Computed values

1. thallium calcium vanadium oxide (TlCaVO₄) (P2₁/m): r2SCAN+rVV10 shifted to the HSE06 gap long-wavelength refractive index 1.98, ε_inf 3.93, refractive index at 589 nm 2.03, long-wavelength birefringence 0.061, double refraction for 589 nm light 0.066, Abbe value 27
2. manganese niobium oxide (Mn₂Nb₂O₇) (C2/m): r2SCAN+U shifted to the HSE06 gap long-wavelength refractive index 2.01, ε_inf 4.05, refractive index at 589 nm 2.08, long-wavelength birefringence 0.092, double refraction for 589 nm light 0.109, Abbe value 20
3. F-type samarium pyrosilicate: r2SCAN shifted to the HSE06 gap long-wavelength refractive index 1.74, ε_inf 3.02, refractive index at 589 nm 1.76, long-wavelength birefringence 0.016, double refraction for 589 nm light 0.017, Abbe value 61; vs measured: Sm2Si2O7 (phase not stated): refractive index = 1.765 (at 589 nm, least principal value)
4. In₃AsS₃ (Cm): r2SCAN+rVV10 shifted to the HSE06 gap long-wavelength refractive index 2.56, ε_inf 6.57, refractive index at 589 nm 2.83, long-wavelength birefringence 0.006, double refraction for 589 nm light 0.234, direct absorption onset at α = 1 μm⁻¹ 1.47 eV
5. C10H8ClN (Pca21): r2SCAN+rVV10 shifted to the HSE06 gap long-wavelength refractive index 1.87, ε_inf 3.49, refractive index at 589 nm 1.94, long-wavelength birefringence 0.138, double refraction for 589 nm light 0.153, Abbe value 15
6. Na2Ru2O7 (C2/m): r2SCAN shifted to the HSE06 gap long-wavelength refractive index 2.29, ε_inf 5.24, refractive index at 589 nm 2.70, long-wavelength birefringence 0.615, double refraction for 589 nm light 1.278, direct absorption onset at α = 1 μm⁻¹ 2.35 eV
7. Na₂In₂Te₃S (C2): r2SCAN+rVV10 shifted to the HSE06 gap long-wavelength refractive index 2.40, ε_inf 5.77, refractive index at 589 nm 2.67, long-wavelength birefringence 0.113, double refraction for 589 nm light 0.074, direct absorption onset at α = 1 μm⁻¹ 2.35 eV
8. Cs₂CeS₂Br₂ (I4/mmm): r2SCAN+rVV10 shifted to the HSE06 gap long-wavelength refractive index 2.17, ε_inf 4.69, refractive index at 589 nm 2.19, long-wavelength birefringence 0.397, double refraction for 589 nm light 0.274, direct absorption onset at α = 1 μm⁻¹ 1.47 eV
9. lithiotantite (LiTa₃O₈): r2SCAN shifted to the HSE06 gap long-wavelength refractive index 2.11, ε_inf 4.46, refractive index at 589 nm 2.16, long-wavelength birefringence 0.065, double refraction for 589 nm light 0.070, Abbe value 32
10. Tb₄Si₂O₇S₃ (I4₁/amd): r2SCAN shifted to the HSE06 gap long-wavelength refractive index 2.16, ε_inf 4.68, refractive index at 589 nm 2.23, long-wavelength birefringence 0.003, double refraction for 589 nm light 0.005, Abbe value 23
11. Sr₂YCu₂CoO₇ (Fmmm): r2SCAN+U shifted to the HSE06 gap long-wavelength refractive index 2.19, ε_inf 4.81, refractive index at 589 nm 2.35, long-wavelength birefringence 0.238, double refraction for 589 nm light 0.362, Abbe value 8.3
12. C₁₂H₁₀CrO₃S (P2₁): r2SCAN+rVV10 shifted to the HSE06 gap long-wavelength refractive index 1.88, ε_inf 3.54, refractive index at 589 nm 1.95, long-wavelength birefringence 0.045, double refraction for 589 nm light 0.082, Abbe value 19
13. ScSeS (P-1): r2SCAN shifted to the HSE06 gap long-wavelength refractive index 2.97, ε_inf 8.82, refractive index at 589 nm 3.93, long-wavelength birefringence 0.647, double refraction for 589 nm light 2.227, direct absorption onset at α = 1 μm⁻¹ 1.99 eV
14. barium calcium platinum oxide (BaCa₂PtO₅) (Immm): r2SCAN shifted to the HSE06 gap long-wavelength refractive index 2.12, ε_inf 4.48, refractive index at 589 nm 2.20, long-wavelength birefringence 0.083, double refraction for 589 nm light 0.092, direct absorption onset at α = 1 μm⁻¹ 2.90 eV
15. cesium strontium fluoride (Cs₄Sr₃F₁₀) (I4/mmm): r2SCAN shifted to the HSE06 gap long-wavelength refractive index 1.47, ε_inf 2.17, refractive index at 589 nm 1.48, long-wavelength birefringence 0.002, double refraction for 589 nm light 0.003, Abbe value 85
16. strontium tin selenide (SrSn₂Se₃) (P3̄m1): r2SCAN+rVV10 shifted to the HSE06 gap long-wavelength refractive index 3.49, ε_inf 12.2, refractive index at 589 nm 4.47, long-wavelength birefringence 0.128, double refraction for 589 nm light 0.805, direct absorption onset at α = 1 μm⁻¹ 1.30 eV
17. cesium potassium titanium sulfide (CsKTiS₃) (C2/c): r2SCAN+rVV10 shifted to the HSE06 gap long-wavelength refractive index 2.22, ε_inf 4.92, refractive index at 589 nm 2.46, long-wavelength birefringence 0.255, double refraction for 589 nm light 0.467, direct absorption onset at α = 1 μm⁻¹ 2.37 eV
18. Sr₂ZnAsP (P2₁/m): r2SCAN+rVV10 shifted to the HSE06 gap long-wavelength refractive index 2.94, ε_inf 8.62, refractive index at 589 nm 3.93, long-wavelength birefringence 0.435, double refraction for 589 nm light 1.075, direct absorption onset at α = 1 μm⁻¹ 1.40 eV
19. barium lanthanum manganese telluride (Ba₂LaMnTe₅) (Cmc2₁): r2SCAN+rVV10 shifted to the HSE06 gap long-wavelength refractive index 3.16, ε_inf 9.98, refractive index at 589 nm 2.39, long-wavelength birefringence 0.624, double refraction for 589 nm light 0.809, direct absorption onset at α = 1 μm⁻¹ 0.77 eV
20. rubidium potassium copper arsenide (Rb₃K₂CuAs₂) (R3̄m): r2SCAN+rVV10 shifted to the HSE06 gap long-wavelength refractive index 2.42, ε_inf 5.85, refractive index at 589 nm 2.89, long-wavelength birefringence 0.303, double refraction for 589 nm light 0.552, direct absorption onset at α = 1 μm⁻¹ 2.18 eV
21. CaCm₂S₄ (I4̄2d): r2SCAN shifted to the HSE06 gap long-wavelength refractive index 2.63, ε_inf 6.90, refractive index at 589 nm 2.79, long-wavelength birefringence 0.019, double refraction for 589 nm light 0.021, Abbe value 12
22. Na2Pb2(CO3)3 (Amm2): r2SCAN shifted to the HSE06 gap long-wavelength refractive index 1.76, ε_inf 3.11, refractive index at 589 nm 1.80, long-wavelength birefringence 0.087, double refraction for 589 nm light 0.098, Abbe value 33
23. lithium silver mercury bromide (LiAgHg₂Br₆) (R3̄): r2SCAN+rVV10 shifted to the HSE06 gap long-wavelength refractive index 2.11, ε_inf 4.44, refractive index at 589 nm 2.22, long-wavelength birefringence 0.306, double refraction for 589 nm light 0.385, direct absorption onset at α = 1 μm⁻¹ 2.83 eV
24. Bi2O2(SO3) (P1): r2SCAN shifted to the HSE06 gap long-wavelength refractive index 2.22, ε_inf 4.93, refractive index at 589 nm 2.30, long-wavelength birefringence 0.115, double refraction for 589 nm light 0.150, Abbe value 21
25. rubidium potassium indium bromide (RbKIn₂Br₄) (P2/m): r2SCAN+rVV10 shifted to the HSE06 gap long-wavelength refractive index 1.94, ε_inf 3.75, refractive index at 589 nm 2.02, long-wavelength birefringence 0.002, double refraction for 589 nm light 0.005, Abbe value 15
26. CsRbTiS3 (C2/m): r2SCAN+rVV10 shifted to the HSE06 gap long-wavelength refractive index 2.02, ε_inf 4.08, refractive index at 589 nm 2.14, long-wavelength birefringence 0.194, double refraction for 589 nm light 0.230, direct absorption onset at α = 1 μm⁻¹ 2.65 eV
27. Mn₂SiSe₄ olivine: r2SCAN shifted to the HSE06 gap long-wavelength refractive index 2.60, ε_inf 6.78, refractive index at 589 nm 2.82, long-wavelength birefringence 0.110, double refraction for 589 nm light 0.133, direct absorption onset at α = 1 μm⁻¹ 2.56 eV
28. RaMn(PO₄)₂ (C2/m): r2SCAN+U shifted to the HSE06 gap long-wavelength refractive index 1.88, ε_inf 3.54, refractive index at 589 nm 1.95, long-wavelength birefringence 0.043, double refraction for 589 nm light 0.059, Abbe value 16
29. Sr2ZrTe4 (Pbam): r2SCAN+rVV10 shifted to the HSE06 gap long-wavelength refractive index 2.95, ε_inf 8.71, refractive index at 589 nm 3.74, long-wavelength birefringence 0.275, double refraction for 589 nm light 0.724, direct absorption onset at α = 1 μm⁻¹ 1.27 eV
30. Pb₄Fe₃O₈Br (P4/mmm): r2SCAN+U shifted to the HSE06 gap long-wavelength refractive index 2.47, ε_inf 6.09, refractive index at 589 nm 2.62, long-wavelength birefringence 0.021, double refraction for 589 nm light 0.030, Abbe value 12
31. NiH₃IO₆·6H₂O (Pc): r2SCAN+rVV10 shifted to the HSE06 gap long-wavelength refractive index 1.61, ε_inf 2.58, refractive index at 589 nm 1.62, long-wavelength birefringence 0.038, double refraction for 589 nm light 0.039, Abbe value 65
32. Tl₃Br₂Cl (Immm): r2SCAN+rVV10 shifted to the HSE06 gap long-wavelength refractive index 2.17, ε_inf 4.71, refractive index at 589 nm 2.29, long-wavelength birefringence 0.003, double refraction for 589 nm light 0.005, Abbe value 11